DFT results

Crystal  Symmetry  Method  Result
AgY2Te  Cmcm, no. 63  r2SCAN+rVV10  formation energy E_f of the most favorable swap defect between two different elements 0.98 eV
(011) GeSbTe2Se surface  Cmc21, no. 36  r2SCAN+rVV10  specific surface energy 0.33 J/m²
Zr2HfC3  P-3m1, no. 164  r2SCAN  mean atomic volume 12.9 Å3/atom
β′-AlTiNi2  -  r2SCAN  bulk elastic modulus 181 GPa
Bi4Se3S3  Pmc21, no. 26  r2SCAN+rVV10  magnetic moment 0.00 Bohr magnetons per atom
TiCrSbO6  P42nm, no. 102  HSE06  max. atomic moment 2.45 Bohr magnetons; volume magnetization μ0M 0.00 T; energy change from FM to the most stable non-FM ordering -3 meV per magnetic atom
(10-17) Ti2MnZnO6 surface  R3, no. 146  r2SCAN  specific surface energy 0.94 J/m²
Bi2CaO4  C2/m, no. 12  r2SCAN  ε_elec from r2SCAN 4.84
TiHf5C5  C2/m, no. 12  r2SCAN  density 11.46 g/cm^3; signed distance to the hull of all other phases (positive above) 94 meV atom⁻¹; crystal binding energy relative to isolated atoms 7.72 eV per atom; total DOS at the Fermi energy 0.29 per eV per atom
Ga8ZrGe3Br32  C2/m  HSE06+D3  mean atomic volume 31.2 Å3/atom
Al5Ca  Cmcm, no. 63  r2SCAN  modulus of rigidity 20 GPa; Young's modulus (Y) 54 GPa
C12N2F10  C2/c  r2SCAN+rVV10  density 2.26 g/cm^3; signed distance to the hull of all other phases (positive above) 383 meV atom⁻¹; crystal binding energy relative to isolated atoms 5.31 eV per atom